ordered Hf0.5Zr0.5O2 [Pc, no. 7], scandium-for-hafnium substitution adjacent to a vacancy on the oxygen sublattice, polar orthorhombic phase, Hf and Zr in alternate (001) planes, charge +2, spin 1/2, on the O site with 2 Hf and 1 Zr at a mean 2.11 Å, about C1 symmetry, nucleus: Zr with 7 O at 2.09 to 2.22 Å, 2.17 Å from the atom with the most spin by r2SCAN on HSE06 geometries (remark: the isotropic part lacks core polarization; in a test radical the isotropic part was over 25% off the all-electron value) => ⁹¹Zr anisotropic hyperfine coupling constant b (A∥ = a + 2b) 0.52 MHz
monoclinic zirconium(IV) oxide [P21/c, no. 14], chlorine-for-oxygen substitution adjacent to a nitrogen-for-oxygen substitution, charge +3, spin 1/2, on the O site with 3 Zr at a mean 2.09 Å and the O site with 3 Zr at a mean 2.09 Å, about C1 symmetry, nucleus: Zr with 7 O at 2.03 to 2.28 Å, 3.1 Å from the atom with the most spin by PBEsol on HSE06 geometries (remark: the isotropic part lacks core polarization) => ⁹¹Zr anisotropic hyperfine coupling constant b (A∥ = a + 2b) -3.61 MHz